RPBE//r2SCAN+rVV10 run on Si0.5Ge0.5(100)-(2×1) with one H per dimer atom, after taking up 2.4 HCl per nm², 1.23 nm² slab cell (remark: a rebuilt layer, which a real surface needn't reach; one random arrangement of the alloy; r2SCAN+rVV10 missed its lab check on level shifts) finished: shift of the vacuum level from the unmodified surface (against the potential deep in the slab) = 0.32 eV
RPBE//r2SCAN+rVV10 run on rearranged configuration of clean monoclinic ZrO2(001) after HF adsorption at 16.8 molecules/nm², 1.07 nm² slab cell (remark: a rebuilt layer, which a real surface needn't reach) finished: shift of the vacuum level from the unmodified surface (against the potential deep in the slab) = -0.10 eV